Calculated properties

amorphous Si$_3$N$_4$ with 4.3×10¹⁴ cm⁻² NH$_2$ and 4.3×10¹⁴ cm⁻² NH, reaction [C8H17O3P]H* + HfCp(NMe2)3 → [C8H17O3P]Hf(C5H5)(NMe2)2* + HNMe2 (HfCp(NMe2)3 = (cyclopentadienyl)tris(dimethylamido)hafnium) at a full inhibitor layer of octylphosphonic acid (bound by OctPO3H2 + NH2* → PC8H18O3* + NH3; 4.3 per nm²), less one molecule per cell,, 1.16 nm² of surface per supercell | r2SCAN+rVV10 (remark: one patch of a glass that a learned potential made; the reference layer relaxed to a lower form; the slab has a lower form) | Bader charge of the reacting H atom at the transition state 0.65 e | Bader charge of the reacting O atom at the transition state -1.44 e | Bader charge of the reacting Hf atom at the transition state 2.43 e | Bader charge of the reacting N atom at the transition state -1.25 e